DFT results

1T-tin diselenide in P-3m1, 2D sheet, 3-layer slab | HSE06@PBE | calculated E_g^dir: 1.522 eV [measured: bulk SnSe2 (CdI2 type, P-3m1): smallest direct gap = 1.62 eV (single crystal, 300 K, forbidden direct transitions, optical absorption edge)]
TlTaS3 in Pnma, (010) surface, 5.3 Å film | PBE | ionisation energy: 6.24 eV
TiVCN in P4/mmm, (110) surface, 6.2 Å film | PBEsol | work function: 3.60 eV
HfZrNi2Sn2 in R3m | LDA | cell parameter a: 4.244 Å | c-axis lattice parameter: 20.80 Å